amorphous SiO2 with 4.1 OH per nm², reaction Mo(CO)6 → Mo(CO)5* + CO at a full inhibitor layer of butanoic acid (bound by nPrCOOH + OH* → C4H7O2* + H2O; 3.4 per nm²), less one molecule per cell,, 1.45 nm² cell, gas at 10 Pa
functional: transition-state theory on r2SCAN+rVV10
remark: not checked against measurements; one patch of a glass that a learned potential made; the slab has a lower form; with estimated vibrations
log10 of the net rate per site in s⁻¹ at 150 °C, ignoring competing reactions: -8.3
log10 of the net rate per site in s⁻¹ at 250 °C, ignoring competing reactions: -6.8
log10 of the net rate per site in s⁻¹ at 350 °C, ignoring competing reactions: -5.7

rutile TiO2 supercell (16 formula units) containing 1 oxygen vacancy and 2 Al substituting for Ti, one quasi-random cell, stress-free
functional: DFT-PBEsol
remark: not checked against measurements
energy relative to 0.875 rutile TiO2 + 0.063 corundum Al2O3: 93.0 meV per formula unit

low-density amorphous InGaZnO4 (5.53 g/cm³), Zn atom (bonded to 4 O; 2.57 Å from the defect) at interstitial H (charge -1; as a hydroxyl; nearest metals Zn at 2.4 Å, Zn at 2.5 Å, Zn at 2.6 Å, In at 3.3 Å and Ga at 3.4 Å)
functional: DFT-r2SCAN
remark: such values missed their lab check; a learned potential made the glass; it may ionize in a larger cell; metals trap two of the electrons, and in HSE06 such forms are almost never as stable as charge +1; includes a lasting rearrangement of the glass
⁶⁷Zn quadrupolar coupling constant C_Q: -23.0 MHz
asymmetry parameter of the nuclear quadrupole interaction: 0.36

clean Ru(0001) surface, reaction HfCl4 → HfCl3* + Cl* at a full inhibitor layer of aniline (bound by aniline → C6H6N* + ½ H2; 1.9 per nm²), less one molecule per cell,, 1.57 nm² cell
functional: r2SCAN+rVV10
length of the reacting Hf–Cl bond in the transition-state structure: 3.22 angstrom
length of the reacting Cl–Ru bond in the transition-state structure: 2.43 angstrom

Ru(chd)(CO)3 adsorbed on Ru/Si-terminated CsCl-type RuSi(110), chd: 1,3-cyclohexadiene
functional: RPBE//rev-vdW-DF2
remark: the same calculation in rev-vdW-DF2 missed its lab check
ΔE_ads (negative for stable adsorption): 0.35 eV
E_f (vs. Ru(s), CH4(g), H2O(g), H2(g)): 13.34 eV

Cu(acac)2 adsorbed on Al-terminated θ-CuAl2(001) precovered with 10.9 O per nm², 1.83 nm² cell, acac: acetylacetonate
functional: rev-vdW-DF2
remark: the surface itself rearranges; the layer rearranges into a lower form than its reference; an adsorbed state may be short-lived; it may split as it lands
d(Cu_ads–Al_surf), shortest: 2.99 angstrom
d(O_ads–Al_surf), shortest: 1.81 angstrom
longest C–C bond in the adsorbed species: 1.49 angstrom
length of the longest Cu-O bond within the adsorbed species: 2.15 angstrom
length of the longest C-O bond within the adsorbed species: 1.36 angstrom

P in place of one Si atom 5.1 Å below the Si-terminated C49-TiSi2(021) surface, axes a < c < b
functional: BEEF-vdW on rescaled rev-vdW-DF2 geometries
remark: the same calculation in rev-vdW-DF2 missed its lab check on pure metals; the real surface would probably be partly covered by its own adatoms
ΔE for host + PH3(g) → host with P in place of one Si + 3/2 H2(g) + Si(s): -0.22 eV

bcc Mo(100) with 3.8 × 10¹⁴ atoms/cm² of randomly deposited Cl after a post-deposition anneal, mean of 2 samples, 159 Å² surface cell
functional: LAK + Boltzmann transport
remark: the same calculation in r2SCAN missed its lab check; the bare face reconstructs in this cell
1 - p (0 for a specular surface): 0.747
(ρ_film − ρ0)·t/2 for a thick film with two identical surfaces: 10.05 μΩ cm nm

a single Ru adatom on W(110) with Ga in a quarter of its top layer
functional: transition-state theory on RPBE with r2SCAN+rVV10's prefactor
remark: not checked against measurements; the added element's arrangement is assumed
adatom hop rate per path along the easy diffusion direction at 25 °C: 2.3e-08 s⁻¹
adatom hop rate per path along the easy diffusion direction at 100 °C: 0.00023 s⁻¹
adatom hop rate per path along the easy diffusion direction at 250 °C: 7.9 s⁻¹
adatom hop rate per path along the easy diffusion direction at 400 °C: 2600 s⁻¹

Y substituting for Hf paired with an O vacancy at the 180° domain wall on (010) in polar orthorhombic (Pca2₁) HfO2, with the tetragonal pattern reversed and the polar layers in register, which is locally Pbca, charge +1, defect at (0, 0, 0) and (-0.25, -0.25, 0.25) of the non-polar parent's cell, 3-fold O site, one defect per 53 Å² of wall, wall moving with oxygen crossing the cation plane
functional: PBEsol on r2SCAN+rVV10 geometries
remark: not checked against measurements
domain-wall motion barrier without the defect, for the same wall area: 0.806 eV

O at an interstitial site in amorphous In-Ga-Zn oxide (In:Ga:Zn = 1:3:2 at. ratio), at a site where it rests at charge 0 as a peroxide ion, with O bonded to Ga at 1.87 Å, Zn at 2.06 Å, Zn at 2.44 Å, and O bonded to Zn at 1.94 Å, Zn at 1.99 Å
functional: HSE06 (relaxed in HSE06)
remark: a learned potential made the glass; not checked against measurements, and a related check on crystals missed; one site in one model
U_eff: -1.16 eV

4-atom Au cluster on the Ti(0001) surface, unreacted with the surface
functional: DFT-PBEsol
remark: the same calculation in r2SCAN+rVV10 missed its lab check; the program warned about an electronic state; the slab's magnetism may be an artefact
energy of the heaped or upright form less the flat-lying form: 1.80 eV

gaseous Hf(MeCp)2Me⁻, singlet, anion of: methylbis(methylcyclopentadienyl)hafnium
functional: ωB97X-D3(BJ)
ZPVE: 6.954 eV

YSi (space group Cmcm), 0.2 at.% excess Y
functional: PBEsol + transition-state theory with r2SCAN vibrations
remark: the same calculation in r2SCAN missed its lab check on diffusion in compounds; a lower path may exist
Arrhenius activation energy of the b-axis net-transport diffusion coefficient (not the tracer one) of Y at 300 °C: 4.19 eV
log₁₀(Db / cm² s⁻¹) for net Y transport at 100 °C (non-tracer): -58.2
log₁₀(Db / cm² s⁻¹) for net Y transport at 300 °C (non-tracer): -38.5
log₁₀(Db / cm² s⁻¹) for net Y transport at 400 °C (non-tracer): -33.0

the gas-phase dissociative ionization e⁻ + AlH(OMe)2 → AlH(OMe)⁺ + OCH3 + 2 e⁻
functional: r2SCAN-D4//ωB97X-D3(BJ)
remark: not checked against measurements
Eth (thermochemical, 0 K): 11.61 eV

Ag (space group Fm-3m), hop of a single Mo impurity into an adjacent Ag vacancy, 2.9 Å jump with fractional vector 0, 0.5, 0.5
functional: DFT-r2SCAN
remark: not checked against measurements; sensitive to the k-points; not relaxed in its magnetic state
migration energy Em: 0.70 eV

diamond cubic Si (space group Fd-3m), As on Si's site next to Zn on Si's site, charge +1, spin 1, about C3v symmetry, nucleus: Si with 4 Si at 2.33 to 2.36 Å, 3.86 Å from the atom with the most spin, mean of 3 alike
functional: DD-PBE0 on HSE06 geometries
remark: the ground state is unsure; probably depends on the cell's size
site spin magnetisation (Voronoi-cell integration): 0.013 electrons

gas-phase dissociative electron attachment e⁻ + GeMe(NH2) → Ge(NH2)⁻ + CH3
functional: ωB97M-V//ωB97X-D3(BJ)
remark: not checked against measurements
Eth (thermochemical, 0 K): 2.59 eV

the gas-phase reaction Hf(nBu)Cl3 → HfCl3 + nBu
functional: PBE0-D3(BJ)
length of the Hf-C bond to the dissociating ligand before dissociation: 2.161 angstrom
summed Wiberg-Mayer bond order to the departing ligand: 0.91
relaxed bond stiffness (inverse compliance) of the bond being cleaved: 216 N/m
q_Bader(leaving ligand) in the reactant: -0.46 e
electronic dissociation energy to unrelaxed fragments: 357 kJ mol⁻¹

adsorbate-free β-Si3N4(10-10), Hf atom (in Cl2Hf; bonded to 2 Cl, and to 3 N of the surface) of reacted HfCl4 (split into Cl2Hf (on N and Si) and 2 × Cl (on Si)), coverage 0.76 per nm²
functional: HSE06 ΔSCF on r2SCAN+rVV10 geometries
remark: not checked against measurements; other products may be lower; less sure, as electrons probably drifted into a level that the hole pulls down; less sure for a transition metal in a compound
shift in Hf 4f7/2 core ionisation energy relative to hafnium attached to 4 Cl in HfCl4 gas: -1.27 eV

clean NiSi(010) slab (Miller indices referred to the Pnma cell with b shortest), surface Ni atom (bonded to 5 Si, and to 2 Si of the adsorbate; 0.3 Å above the adsorbate-free surface's top heavy atom) beside intact adsorbed Si2H6, coverage 0.89 per nm²
functional: r2SCAN ΔSCF on r2SCAN+rVV10 geometries
remark: its lab check passed, but had no case like this; the thin slab distorts; the surface is metastable, as it has a lower form; at best metastable, as a reacted form is lower
ΔBE(Ni 2p3/2) vs. the substrate peak: -0.25 eV
initial-state contribution to the Ni 2p3/2 core-level shift relative to the substrate peak: -0.07 eV
final-state component of the Ni 2p3/2 CLS (referenced to the substrate line): -0.18 eV

a-HfAl2O5, reaction Al-O + HF → Al-F + H-O of one molecule with one Al-O bond, lowest found in a search over such bonds
functional: r2SCAN+rVV10
remark: this method missed its lab check on reaction energies; a learned potential made the glass; the search is unsure in glasses with a metal; includes a lasting rearrangement of the glass
net reaction energy E_rxn (reference: molecule in vacuum and empty glass matrix, negative values favorable): -1.70 eV

a free-standing (011) film of 8 cation layers cut from polar orthorhombic (Pca21) HfO2, polar axis c, with 2 × (O replaced by 2 F) on each face per 37 Å² cell
functional: LDA on r2SCAN+rVV10 geometries
remark: not checked against measurements; includes the effect of the field from its faces' net charge
surface excess energy per unit area, averaged over the top and bottom surfaces and referenced to the crystal and free HF and H2O at 0 K: -0.156 J/m^2
total energy referenced to the monoclinic (P21/c) bulk crystal and isolated HF and H2O at T = 0 K: 3.2 meV per cation

Ge, diffusion of interstitial Hf, path: the lowest for long-range travel, charge +2
functional: DFT-HSE06
remark: the same calculation in r2SCAN missed its lab check
migration volume (positive if pressure raises the barrier): 13.3 Å^3
∂Em/∂ε_biax in the (001) plane, tensile strain positive: -78 meV/%
smallest signed change in migration barrier per unit tensile strain over all orientations, uniaxial stress along [110]: -45 meV/%
highest change in migration barrier per unit tensile strain over all orientations, uniaxial stress along [110]: -32 meV/%